DFT results

ZnAl6SnN8 (No. 6), uniaxially strained by -4.5% along [010] by r2SCAN+D3(BJ) → me* 0.29 m_e
BaPbZr2O6 (No. 123) by PBE → me* 0.92 m_e